* F-covered α-cristobalite SiO2(101), 4.9 F per nm², ligand transfer F* + AlCl(CH3)2 → Cl* + AlF(CH3)2, which hands Cl to a top Si atom (originally bonded to 3 O and 1 F), in-plane supercell area: 1.63 nm2: r2SCAN+rVV10 (remark: the saddle covers only part of the step) interatomic Cl-Si distance in the activated complex (bond made by the reaction) 2.44 Å, interatomic Al-F distance in the activated complex (bond made by the reaction) 1.88 Å, Al-Cl separation at the saddle point (bond broken in the reaction) 2.28 Å, F-Si separation at the saddle point (bond broken in the reaction) 1.76 Å, lower bound for the TS imaginary mode (magnitude) 44 cm^-1